According to DFT (r2SCAN), Sr2Cu2Al in C2/c has an average partial charge on strontium by Bader partitioning of 1.27 e, an average partial charge on copper by Bader partitioning of -1.35 e and an average partial charge on aluminum by Bader partitioning of 0.16 e.